Computed values

rhombohedral lithium copper manganese oxide LiCuMn2O6 (R3, rhombohedral); DFT (r2SCAN); highest magnetic moment on any atom: 2.40 μ_B; net magnetization: 0.51 T
tetragonal Fe-Co-Pt compound Fe11CoPt4 (P-4m2, tetragonal); DFT (r2SCAN); highest magnetic moment on any atom: 3.16 μ_B; net magnetization: 2.04 T; spin polarization ratio at the Fermi energy (absolute value): 39 %; energy advantage of parallel spin alignment over the best alternative arrangement: 132 meV per magnetic atom
Ca2FeO4 (Pnma); r²SCAN+U; highest magnetic moment on any atom: 3.15 μ_B; net magnetization: 0.46 T; energy advantage of parallel spin alignment over the best alternative arrangement: 4 meV per magnetic atom
Gd3CON (P3m1); DFT (r2SCAN) (remark: the magnetic order is undecided); highest magnetic moment on any atom: 6.95 μ_B; net magnetization: 2.57 T; spin polarization ratio at the Fermi energy (absolute value): 100 %; energy advantage of parallel spin alignment over the best alternative arrangement: 0.0 meV per magnetic atom
orthorhombic potassium manganese sulfide K2Mn3S4 (Ibam, orthorhombic); DFT (r2SCAN); highest magnetic moment on any atom: 4.07 μ_B; net magnetization: 0.00 T; energy advantage of parallel spin alignment over the best alternative arrangement: -316 meV per magnetic atom
cubic Ca-Co compound CaCo2 (Fd-3m, cubic); DFT-PBE; highest magnetic moment on any atom: 1.52 μ_B; net magnetization: 0.64 T; spin polarization ratio at the Fermi energy (absolute value): 75 %; energy advantage of parallel spin alignment over the best alternative arrangement: 75 meV per magnetic atom
rhombohedral silver manganese chloride AgMnCl3 (R-3, rhombohedral); r²SCAN+U+rVV10; highest magnetic moment on any atom: 4.48 μ_B; net magnetization: 0.00 T; energy advantage of parallel spin alignment over the best alternative arrangement: -30 meV per magnetic atom
triclinic Mn3O10P2 (P-1, triclinic); r²SCAN+U (remark: the magnetic order is undecided); highest magnetic moment on any atom: 3.34 μ_B; net magnetization: 0.00 T; energy advantage of parallel spin alignment over the best alternative arrangement: -20 meV per magnetic atom
rhombohedral titanium niobium selenide TiNbSe4 (R3m, rhombohedral); r²SCAN+rVV10 (remark: the magnetic order is undecided); highest magnetic moment on any atom: 0.53 μ_B; net magnetization: 0.07 T; spin polarization ratio at the Fermi energy (absolute value): 56 %; energy advantage of parallel spin alignment over the best alternative arrangement: 0.6 meV per magnetic atom
tetragonal Cr3GeN (P-42_1m, tetragonal); r²SCAN+rVV10; highest magnetic moment on any atom: 2.47 μ_B; net magnetization: 0.00 T; spin polarization ratio at the Fermi energy (absolute value): 0.0 %
TaMoSe4 (P-6m2); r²SCAN+rVV10; highest magnetic moment on any atom: 0.35 μ_B; net magnetization: 0.07 T; spin polarization ratio at the Fermi energy (absolute value): 31 %; energy advantage of parallel spin alignment over the best alternative arrangement: 0.0 meV per magnetic atom
cubic lithium manganese antimonide LiMnSb (F-43m, cubic); r²SCAN+rVV10; highest magnetic moment on any atom: 4.14 μ_B; net magnetization: 0.00 T; energy advantage of parallel spin alignment over the best alternative arrangement: -125 meV per magnetic atom
orthorhombic Ti-Mn-Al compound TiMnAl (Imma, orthorhombic); DFT (r2SCAN); highest magnetic moment on any atom: 3.09 μ_B; net magnetization: 0.42 T; spin polarization ratio at the Fermi energy (absolute value): 29 %
K2PuCl6 (C2/m); r²SCAN+rVV10 (remark: the magnetic order is undecided); highest magnetic moment on any atom: 3.85 μ_B; net magnetization: 0.18 T; energy advantage of parallel spin alignment over the best alternative arrangement: 0.0 meV per magnetic atom
tetragonal strontium lanthanum nickel oxide SrLaNiO4 (I4mm, tetragonal); r²SCAN+rVV10; highest magnetic moment on any atom: 1.02 μ_B; net magnetization: 0.00 T; spin polarization ratio at the Fermi energy (absolute value): 0.0 %; energy advantage of parallel spin alignment over the best alternative arrangement: -5 meV per magnetic atom
hexagonal rubidium trichloromanganate (P6_322, hexagonal); r²SCAN+U; highest magnetic moment on any atom: 4.51 μ_B; net magnetization: 0.00 T; energy advantage of parallel spin alignment over the best alternative arrangement: -16 meV per magnetic atom; vs experiment: RbMnCl3 (phase not stated): ordered moment 4.2 μB (for Mn, 4.2 K, from (102) magnetic line, neutron diffraction)